DFT results

crystal & space group & case & theory & remark & result \\
\hline
gallium dangling bond back-bonded to three arsenic atoms near the interface of Al$_{2}$O$_{3}$ with the (110) surface of In$_{0.5}$Ga$_{0.5}$As & - & 1.2 Å into the In0.5Ga0.5As from interface 1, the upper (110) face of In0.5Ga0.5As against Al2O3, total charge +1, reaction: Ga-H → bare Ga + H in a nearby bond & HSE06 + transition-state theory with a kT/h prefactor & one path at one site in one model; the bonds that change differ from those named; not checked against measurements & zero-point-corrected log10 of the reverse reaction rate in s⁻¹ at 125 °C 10.1; zero-point-corrected log10 of the reverse reaction rate in s⁻¹ at 400 °C 11.5 \\
ferroelectric o-phase (Pca21) ZrO$_{2}$ (001) layer between two grounded Al (111) contacts & - & single-domain film of 8 cation layers, sharp interfaces, fcc Al electrodes strained to the film lattice, P relative to cubic fluorite & r2SCAN+rVV10 & not checked against measurements; the electrode is strained by up to 6.5% & out-of-plane electric field in the film (negative when opposite to the polarization) 1.3 MV/cm \\
zinc-blende ZnS & F-43m, No. 216 & pair made of a H interstitial and a vacant S site (H$_{\mathrm{i}}$–Va$_{\mathrm{S}}$), charge -1, C2v symmetry, local vibrational mode: the highest of 3, an asymmetric Zn-H-Zn stretch & HSE06 at r2SCAN's lattice & the cell may be too small; rough, as the stretch pulls hard on its neighbours & harmonic frequency calculated in the 64-atom host supercell with one k-point 1561 cm-1 \\
clean (-111) face of HfO$_{2}$ in the monoclinic phase & - & Ti atom (in C9H21O3Ti; bonded to 3 O, and to 2 O of the surface) of the adsorbed product of the step Ti(OiPr)4 → Ti(OiPr)3* + OiPr*, coverage 0.76 × 10¹⁴ cm⁻² & PBEsol ΔSCF on r2SCAN+rVV10 geometries & its lab check passed, but had no case like this; its calibration, in a metal, may not carry over; the product may have lower forms; less sure, as electrons probably drifted into a level that the hole pulls down; less sure for a transition metal in a compound & BE(Ti 2p3/2) relative to E$_{vac}$ of the surface prior to adsorption (single-line experimental calibration) 462.48 eV \\
a rearranged form of hydroxylated tetragonal SrTiO3(001), SrO-ended, with OH that bridge two Sr and lattice OH, after replacing 5.0 OH per nm² by F & - & 1.21 nm² cell & r2SCAN+rVV10 & from a provisional projection & average Ti-O back-bond ICOHP before surface modification (bonds that stay intact, surface Ti that receives 1 added F) -4.83 eV; mean ICOHP of the intact Ti–O back bonds after modification, for surface Ti bonded to 1 added F -4.94 eV \\
ZrC & Fm-3m, No. 225 & Cd interstitial (Cd$_{\mathrm{i}}$) & optB86b-vdW on r2SCAN geometries & not checked against measurements; it pushes an atom of C off its site & E$_{sol}$(Cd) vs. bulk Cd 7.82 eV \\
the aqueous equilibrium [Bi(HSO4)(H2O)7]²⁺ ⇌ [Bi(SO4)(H2O)6]⁺ + H2O + H⁺ & - & ligand, in any protonation state: sulfate & LC-ωPBE-D3(BJ)/SMD//B3LYP-D4 with no outer waters and a literature proton hydration energy & the same calculation in ωB97M-V/SMD missed its lab check; the method's mean absolute error on like measurements is 4.1 log units & dissociation constant (pKa, 25 °C) -5.1 \\
Pt$_{2}$Al$_{3}$ & P-3m1, No. 164 & free-standing [2-1-10] NW (diameter 0.76 nm), 12 atoms/cell, cell formula Al$_{7}$Pt$_{5}$ & RPBE on rescaled r2SCAN geometries & this method missed its lab check on elements' work functions & workfunction ϕ 4.27 eV \\
MgO & Fm-3m, No. 225 & pair made of a B substitutional on Mg and a B substitutional on Mg (B$_{\mathrm{Mg}}$–B$_{\mathrm{Mg}}$), charge +2, Ci symmetry, local vibrational mode: the highest of 8, shared by the defect's B and B & HSE06 at r2SCAN's lattice & its lab check passed, but had no case like this & wave number within the harmonic approximation 1247 cm-1 \\
β-Si$_{3}$N$_{4}$ (0001) surface without adsorbates & - & C atom (in C4H10AlO; bonded to 3 H and C; one of 2 alike) of the adsorbed product of the step AlMe2(OiPr) → AlMe(OiPr)* + Me*, coverage 0.67 × 10¹⁴ cm⁻² & PBEsol ΔSCF on r2SCAN+rVV10 geometries & its lab check passed, but had no case like this; the surface is metastable, as it has a lower form; the product may have lower forms & BE(C 1s) relative to E$_{vac}$ of the surface prior to adsorption (single-line experimental calibration) 290.62 eV \\
InAlP$_{2}$ & P-4m2, No. 115 & Sb substitutional on Al (Sb$_{\mathrm{Al}}$) & HSE06 & - & d$_{NN}$(Sb–P) at q = -1 2.58 Å; distance of the Sb atom from the lattice site, charge -1 0.66 Å \\
Si$_{2}$H$_{6}$ adsorbate on the CoSi(100) slab with mixed Co–Si termination and a pre-existing adlayer of 3.4 CH$_{2}$CHCH$_{2}$ units per nm² & - & 1.17 nm² surface supercell & RPBE//rev-vdW-DF2 & the same calculation in rev-vdW-DF2 missed its lab check on clean surfaces; the layer rearranges into a higher form than its reference, and a lower one may exist; an adsorbed state may be short-lived; it may split as it lands & ΔE$_{ads}$ (negative for stable adsorption) 0.07 eV; ΔΔE_ads vs. clean surface (positive = weaker binding) 1.40 eV \\